First-principles data

We ran HSE06 + SOC on electrons in the conduction band of LuGaO3 (P6_3cm) and found that its (S²σ/τ)_max at T = 300 K is 2.5 ×10¹⁰ W/(m K² s), its (S²σ/τ)_max at T = 600 K is 6.7 ×10¹⁰ W/(m K² s) and its (S²σ/τ)_max at T = 900 K is 13 ×10¹⁰ W/(m K² s).
We ran HSE06 + SOC on electrons in the conduction band of Rb2C6O4Br2·2H2O (P2_1/c) (remark: The electrons are so heavy that they may hop rather than move in bands, which the calculation assumes) and found that its (S²σ/τ)_max at T = 300 K is 5.0 ×10¹⁰ W/(m K² s), its (S²σ/τ)_max at T = 600 K is 5.9 ×10¹⁰ W/(m K² s) and its (S²σ/τ)_max at T = 900 K is 5.6 ×10¹⁰ W/(m K² s).
When electrons in the conduction band of Au7P10I (P-31m) is calculated with HSE06 + SOC, the (S²σ/τ)_max at T = 300 K is 5.7 ×10¹⁰ W/(m K² s), the (S²σ/τ)_max at T = 600 K is 17 ×10¹⁰ W/(m K² s) and the (S²σ/τ)_max at T = 900 K is 30 ×10¹⁰ W/(m K² s).
We ran r²SCAN + SOC on p-type carriers in Mg6ZrS8 (Fm-3m) and found that its (S²σ/τ)_max at T = 300 K is 18 ×10¹⁰ W/(m K² s), its (S²σ/τ)_max at T = 600 K is 46 ×10¹⁰ W/(m K² s) and its (S²σ/τ)_max at T = 900 K is 65 ×10¹⁰ W/(m K² s).